Simulation summary

Cu3Au-type Ni₃Pt by DFT (LDA) => net magnetization 0.55 μ_B/atom [lab value: saturation moment per atom = 0.38 μB (Cu3Au type (L1_2), ordered, annealed, ordered; extrapolated to 0 K)]
PtFeCaSi₂ [I-4m2, no. 119] by DFT-r2SCAN => DOS near EF (about ±0.2 eV) 0.366 states/eV per atom
tetragonal lanthanum orthovanadate, uniaxially strained by -2% along [100] by HSE06+BSE (remark: doubtful) => binding energy E_bind of the lowest momentum-direct exciton 1.030 eV, excitation energy of the lowest-lying bright excitonic state 3.971 eV, index of refraction n at a wavelength of 589 nm accounting for electron-hole attraction 2.120
H₄Hg₂N₂BrCl [Pmm2, no. 25] by DFT-r2SCAN => orientationally averaged effective hole mass (harmonic average) 0.852 m₀
AlIr₃ [I4/mcm, no. 140], at 5 GPa by DFT-r2SCAN => V/N 13.9 A^3/atom
Zn₆NPBi₂ [Fm-3m, no. 225] by DFT-r2SCAN => density ρ 7.787 g cm⁻³, average distance from each atom to its closest neighbor 2.327 Å, length of lattice vector a 9.002 Å, mean P-site bond distance (CN = 6) 2.436 Å
PdAg₃PtNb [P1, no. 1] by HSEsol => calculated bandgap 0.00 eV
RuRbCsCl₄Br₂ [I-4m2, no. 119] by DFT-PBEsol => net magnetization 0.22 μ_B/atom